Task: estimate the r2SCAN+rVV10 result for a (10-11)-oriented surface of KCuIn2S4 (R3m) (remark: perhaps lowered by a distortion).
Answer: surface energy per unit area 0.46 J m⁻²

Q: What does r²SCAN give for a (1-10)-oriented surface of Sr16Bi8AuSc7O48 (P-1) (remark: may be polar)?
A: The surface energy per unit area is 1.14 J m⁻².

Q: What does r2SCAN+rVV10 give for a (011)-oriented surface of SrCaHf2O6 (Pmn21)?
A: The surface energy per unit area is 1.54 J m⁻².

Task: estimate the r²SCAN result for the (1-10) surface of CuAlMo2O8 (P-1).
Answer: surface energy per unit area 0.30 J m⁻²